Simulation summary

[PET-OMat-S (machine-learned potential)] Mg₂Ni₃As(10-10) surface (P6₃/mmc, hexagonal), 8.6 Å film: surface energy σ = 1.4 J/m2
[DFT (PBEsol)] SrZn₂Sn₂(010) surface (P2₁/m, monoclinic), 6.8 Å film: surface energy σ = 0.7 J/m2
[HSE06 hybrid DFT] Mg₃HfNi₄(110) surface (P4/mmm, tetragonal), 8.7 Å film (remark: doubtful: it includes the strain energy of another functional's geometry): surface energy σ = 1.3 J/m2
[vdW-DF-cx] YCuS₂(11-20) surface (P3m1, trigonal), 7.7 Å film (remark: doubtful: it includes the strain energy of another functional's geometry): surface energy σ = 0.9 J/m2
[PET-OMat-S (machine-learned potential)] Ru₂PtNiAl₄(110) surface (P4/mmm, tetragonal), 10.6 Å film: surface energy σ = 1.8 J/m2
[SevenNet-0 (machine-learned potential)] CaZn (Pm-3m), (101) surface, 10.2 Å film: surface energy σ = 0.5 J/m2
[r2SCAN meta-GGA] MgTi₄N₅(010) surface (Immm, orthorhombic), 6.3 Å film: surface energy σ = 1.4 J/m2
[HSE06 hybrid DFT] YSc₃Ni₄(10-10) surface (R-3m, rhombohedral), 5.1 Å film (remark: doubtful: it includes the strain energy of another functional's geometry): surface energy σ = 1.4 J/m2
[HISS] TiRu₅Al₄(110) surface (P4/mmm, tetragonal), 6.4 Å film (remark: doubtful: it includes the strain energy of another functional's geometry): surface energy σ = 2.7 J/m2
[DFT-LDA] Pb₄SnS₅(110) surface (I4/m, tetragonal), 19.7 Å film (remark: doubtful: it includes the strain energy of another functional's geometry): surface energy σ = 0.5 J/m2
[DFT (PBEsol)] Cr₃Fe₃GeAs₂(10-10) surface (P-62m, hexagonal), 20.4 Å film: surface energy σ = 2.1 J/m2
[WC] Cu2InAlTe4 (I-42m), (100) surface, 9.1 Å film (remark: doubtful: it includes the strain energy of another functional's geometry): surface energy σ = 0.6 J/m2
[DFT (PBEsol)] VRu3Ge2 (P4/mmm), (101) surface, 8.5 Å film: surface energy σ = 2.3 J/m2
[PET-MAD-S 1.6 (machine-learned potential)] Hf₂TaAu(110) surface (P4/mmm, tetragonal), 9.5 Å film: surface energy σ = 2.0 J/m2
[r2SCAN meta-GGA] Ta₂Si(100) surface (Pnma, orthorhombic), 10.1 Å film: surface energy σ = 3.4 J/m2
[r2SCAN meta-GGA] SrLaCuSe3 (P21/m), (010) surface, 4.1 Å film: surface energy σ = 0.6 J/m2